Calculated properties

SnBiSe₃ (R3̄), ε_biax = -1.6% in the (0001) plane
functional: r2SCANh
theoretical minimum vertical band gap: 0.942 eV

ScAgSe₂ (P3̄m1), ε_biax = +0.75% in the (101̄0) plane
functional: DFT-r2SCAN
theoretical minimum vertical band gap: 1.514 eV

Pb₂Hg₂STe₃ (P3m1)
functional: DFT-r2SCAN
remark: doubtful: the gap is so narrow that the bands may be crossed or inverted
theoretical minimum vertical band gap: 0.216 eV

ruthenium tetroxide (C2/c), ε_biax = +2% in the (001) plane
functional: r2SCANh
theoretical minimum vertical band gap: 3.372 eV

C6H6N2OS2 (P21), at 2 GPa
functional: HSE06+D3(BJ)
theoretical minimum vertical band gap: 2.604 eV

lapieite (CuNiSbS₃), ε_biax = -1% in the (001) plane
functional: DFT-r2SCAN
theoretical minimum vertical band gap: 0.469 eV

La₃YLu₂O₉ (P3m1), under uniaxial strain of +0.5% in the [0001] direction
functional: DFT-HSE06
theoretical minimum vertical band gap: 5.556 eV
energy difference ΔE with respect to the unstrained lattice: 0.096 meV per atom
uniaxial stress (tension positive): 0.580 GPa

B₇N₃P₃As (Imm2), under uniaxial strain of +0.8% in the [001] direction
functional: DFT (LDA)
theoretical minimum vertical band gap: 0.423 eV

carbon disulfide (P4₂/mnm), external pressure of 0.5 GPa
functional: HSE06+D3
theoretical minimum vertical band gap: 3.844 eV

C6H8N8O8 (C2/m), at 3 GPa
functional: HSE06+D3(BJ)
theoretical minimum vertical band gap: 1.960 eV

Pb₄ZnSeTe₄ (R3m)
functional: DFT-HSE06
theoretical minimum vertical band gap: 1.063 eV

BaScAgSe₃ (P2₁/m)
functional: DFT-HSE06
theoretical minimum vertical band gap: 1.603 eV

NaLi3Au4Br8 (R-3m)
functional: GLLB-SC
theoretical minimum vertical band gap: 4.575 eV

C₁₀H₄Br₂N₄S₄ (P2₁/c)
functional: rVV10
theoretical minimum vertical band gap: 1.164 eV

ZnIn₂GeAs₄ (I4̄2m), in the unit cell of ZnIn₂SnAs₄
functional: DFT-HSE06
theoretical minimum vertical band gap: 0.317 eV

SnZrTiSe₆ (Cm)
functional: DFT-HSE06
theoretical minimum vertical band gap: 1.198 eV

Mo2S2SeTe, sheet
functional: DFT-HSE06
theoretical minimum vertical band gap: 1.911 eV

KAlSe₂ (I4/mcm)
functional: DFT-r2SCAN
theoretical minimum vertical band gap: 3.668 eV

ScGe₂SbTe₅ (P3m1), external pressure of 1 GPa
functional: r2SCAN0
remark: doubtful
theoretical minimum vertical band gap: 1.131 eV

SrMgSCl₂ (P2/m)
functional: DFT-HSE06
theoretical minimum vertical band gap: 4.170 eV
directionally averaged hole effective mass (harmonic mean): 0.952 m_0

Cs₂InBr₅ (P4/mmm), in the unit cell of Cs₂InCl₅
functional: PBEsol+D3(BJ)
theoretical minimum vertical band gap: 1.760 eV

MgSnSe₂ (P4/nmm)
functional: DFT-HSE06
theoretical minimum vertical band gap: 0.522 eV
median optical transition energy: 2.441 eV

Li4Sr4Bi3Sb (I4mm), +0.75% uniaxial strain along [100]
functional: DFT-HSE06
theoretical minimum vertical band gap: 1.199 eV
directionally averaged hole effective mass (harmonic mean): 0.211 m_0
energy difference ΔE with respect to the unstrained lattice: 0.292 meV per atom
uniaxial stress (tension positive): 0.429 GPa

Sn₂GeSeTe₂ (P3m1), -3% biaxial strain parallel to (0001), zero out-of-plane strain
functional: DFT-HSE06
remark: doubtful: the gap is so narrow that the bands may be crossed or inverted
theoretical minimum vertical band gap: 0.419 eV